DFT results

| compound | symmetry | functional | result |
|---|---|---|---|
| rhombohedral NaLi₂WO₃F₃ | R3 | HSE06+BSE | binding energy of the lowest direct exciton 3.123 eV; energy of the lowest bright exciton 4.010 eV; refractive index at 589 nm with excitons 1.764 |
| monoclinic zinc metavanadate | C2 | HSE06+BSE | binding energy of the lowest direct exciton 1.039 eV; energy of the lowest bright exciton 3.200 eV; onset of strong absorption (10 per μm) 3.511 eV; reflectance at 589 nm 15.18 %; refractive index at 589 nm 2.276 |